Calculated properties

When a (001)-oriented surface of HfVGe (space group No. 129) (21.6 Å thick film) is calculated with WC (remark: doubtful: it includes the strain energy of another functional's geometry), the surface energy γ is 2.36 J/m². When the (10-10) surface of Ba2Ag (space group P-3m1) (12.3 Å film) is calculated with TM (remark: doubtful: it includes the strain energy of another functional's geometry), the surface energy γ is 0.48 J/m². When a (110)-oriented surface of half-Heusler LiGaSi (22.6 Å thick film) is calculated with HISS (remark: doubtful: it includes the strain energy of another functional's geometry), the surface energy γ is 1.04 J/m². When a (101̄0)-oriented surface of Mn₅Ir (space group No. 189) (15.1 Å thick film) is calculated with DFT-HSE06 (remark: doubtful: it includes the strain energy of another functional's geometry), the surface energy γ is 2.92 J/m². We ran MACE-MPA-0 (machine-learned potential) on a (110)-oriented surface of AgAlO₂ (space group No. 122) (5.2 Å thick film) and found that its surface energy γ is 1.17 J/m². We ran DFT-PBEsol on a (110)-oriented surface of TiWCr₂N₂ (space group No. 99) (4.1 Å thick film) and found that its surface energy γ is 2.16 J/m². When a (100)-oriented surface of Na₂Fe₂OSe₂ (space group No. 139) (10.0 Å thick film) is calculated with HSE12s (remark: doubtful: it includes the strain energy of another functional's geometry), the surface energy γ is 0.79 J/m². When a (001)-oriented surface of MgSnGe₂O₆ (space group No. 15) (10.7 Å thick film) is calculated with DFT-r2SCAN, the surface energy γ is 0.77 J/m². When a (110)-oriented surface of La₂Ni₃ (space group No. 64) (4.4 Å thick film) is calculated with vdW-DF (remark: doubtful: it includes the strain energy of another functional's geometry), the surface energy γ is 0.92 J/m². We ran DFT-r2SCAN on a (101)-oriented surface of Nb₅Ga₃ (space group No. 140) (9.0 Å thick film) and found that its surface energy γ is 2.24 J/m². We ran DFT-HSE06 on a (100)-oriented surface of Ca₂Pb (space group No. 62) (7.4 Å thick film) (remark: doubtful: it includes the strain energy of another functional's geometry) and found that its surface energy γ is 0.61 J/m². We ran DFT-PBEsol on a (100)-oriented surface of VIr₅ (space group No. 65) (5.7 Å thick film) and found that its surface energy γ is 3.58 J/m². We ran r²SCAN+SOC on a (101̄0)-oriented surface of YAuIn (space group No. 189) (19.8 Å thick film) (remark: doubtful: it includes the strain energy of another functional's geometry) and found that its surface energy γ is 1.39 J/m². When a (112̄0)-oriented surface of Hf₂ZnC (space group No. 166) (8.1 Å thick film) is calculated with PET-MAD-S 1.6 (machine-learned potential), the surface energy γ is 2.41 J/m². We ran DFT-HSE06 on a (100)-oriented surface of Pt₅Ag₄ (space group No. 139) (8.5 Å thick film) (remark: doubtful: it includes the strain energy of another functional's geometry) and found that its surface energy γ is 1.67 J/m². When a (001)-oriented surface of RaAg₂SnSe₄ (space group No. 23) (8.5 Å thick film) is calculated with HISS (remark: doubtful: it includes the strain energy of another functional's geometry), the surface energy γ is 0.24 J/m². When a (010)-oriented surface of CsSnF₂Br (space group No. 8) (10.7 Å thick film) is calculated with DFT-HSE06 (remark: doubtful: it includes the strain energy of another functional's geometry), the surface energy γ is 0.07 J/m². We ran DFT-r2SCAN on the (100) surface of Ni8SnAs2 (space group P-1) (8.2 Å film) and found that its surface energy γ is 1.40 J/m². When a (112̄0)-oriented surface of MgPb₃S₄ (space group No. 166) (6.1 Å thick film) is calculated with PET-MAD-S 1.6 (machine-learned potential), the surface energy γ is 0.60 J/m². We ran WC on the (110) surface of CdZnO2 (space group Cmc21) (9.1 Å film) (remark: doubtful: it includes the strain energy of another functional's geometry) and found that its surface energy γ is 1.17 J/m². We ran rMS-RPBEl on a (110)-oriented surface of ScTiIrNi (space group No. 216) (10.9 Å thick film) (remark: doubtful: it includes the strain energy of another functional's geometry) and found that its surface energy γ is 1.48 J/m². We ran DFT-PBEsol on the (10-11) surface of Ce2SeF4 (space group R-3m) (10.5 Å film) and found that its surface energy γ is 0.91 J/m². We ran DFT-HSE06 on a (010)-oriented surface of Ag₂SnSe₂Te (space group No. 36) (7.5 Å thick film) and found that its surface energy γ is 0.13 J/m². We ran DFT-PBEsol on the (10-10) surface of LaScNi2Sn2 (space group P-3m1) (11.5 Å film) and found that its surface energy γ is 1.72 J/m². When the (10-10) surface of HfTaN2 (space group P-3m1) (7.7 Å film) is calculated with DFT-PBEsol, the surface energy γ is 1.92 J/m². When a (101̄0)-oriented surface of Ba₂IrNiZn₆ (space group No. 166) (7.6 Å thick film) is calculated with DFT-r2SCAN, the surface energy γ is 0.96 J/m². When a (100)-oriented surface of Ba₂Sr₃Pd (space group No. 71) (4.4 Å thick film) is calculated with PET-OMAD-S (machine-learned potential), the surface energy γ is 0.41 J/m². We ran DFT-PBEsol on a (110)-oriented surface of CuInSn₂ (space group No. 123) (9.1 Å thick film) and found that its surface energy γ is 0.46 J/m². We ran r²SCAN+rVV10 on the (100) surface of NiPS (space group Pca21) (10.9 Å film) and found that its surface energy γ is 0.70 J/m². When a (110)-oriented surface of FeCoNi₃ (space group No. 107) (3.5 Å thick film) is calculated with DFT-HSE06 (remark: doubtful: it includes the strain energy of another functional's geometry), the surface energy γ is 1.62 J/m². We ran DFT-r2SCAN on a (010)-oriented surface of AgSbS₂ (space group No. 62) (9.6 Å thick film) and found that its surface energy γ is 0.21 J/m². We ran TM on a (100)-oriented surface of Ca₃Rh (space group No. 62) (7.6 Å thick film) (remark: doubtful: it includes the strain energy of another functional's geometry) and found that its surface energy γ is 0.66 J/m².